First-principles data

1. Sc3Ru2NiSn3, (10-10)-oriented film, about 13 Å thick (on the ordered crystal's own axes): LDA density of states within about 0.2 eV of the Fermi level 0.824 states/eV per atom
2. Heusler Rh2CuSn (space group Fm-3m): r²SCAN+SOC density of states within about 0.2 eV of the Fermi level 0.378 states/eV per atom, mean Fermi velocity 5.347 10⁵ m/s
3. rhombohedral SrAu2Cu (space group R-3m, #166), (11-20) face, 11.1 Å film: HSE06 density of states within about 0.2 eV of the Fermi level 0.249 states/eV per atom
4. Ti4Mo3, (10-11)-oriented film, about 11 Å thick ({433} on the underlying cubic axes), with Hf for the outermost Ti: r2SCAN density of states within about 0.2 eV of the Fermi level 1.301 states/eV per atom
5. trigonal La2Pd6Al (space group P-3m1, #164): rMS-RPBEl density of states within about 0.2 eV of the Fermi level 0.267 states/eV per atom
6. tetragonal LaY2In (space group I-4m2, #119), (1 0 0) face, 9.5 Å film: HSE06 density of states within about 0.2 eV of the Fermi level 1.064 states/eV per atom
7. rhombohedral La2AsBi (space group R-3m, #166): HSE06 density of states within about 0.2 eV of the Fermi level 0.084 states/eV per atom
8. MnPt2Al (space group P4/mmm): PBEsol (remark: not the ground state) density of states within about 0.2 eV of the Fermi level 0.374 states/eV per atom, mean Fermi velocity 5.264 10⁵ m/s, spin polarisation near the Fermi level -20.39 %, shear modulus (Hill average) 82.27 GPa, Young's modulus (Hill average) 216.4 GPa, elastic constant C11 316.1 GPa